Simulation summary

transition-state theory on HSE06-D3(BJ)//r2SCAN+rVV10 (no better than guessing on published processes) run on Si(100)-(2×1), with one OH and one H on each dimer, and every OH on the same side of the row versus methylated amorphous SiO2 (a model of SiOCH), with 2.8 Si-CH3 and 1.4 OH per nm², initial uptake of tricarbonyl(2,3-dimethylbutadiene)ruthenium with no inhibitor, precursor partial pressure 10 Pa (remark: r2SCAN+rVV10 missed its lab check on sticking probabilities; first steps on ideal surfaces, not a film's selectivity; one patch of a glass that a learned potential made; the slab may have a lower form; this approach missed its lab check on selectivity; uptake on SiOCH may be too low) finished: log10 uptake-rate selectivity of hydroxylated Si over SiOCH at 150 °C = -1.6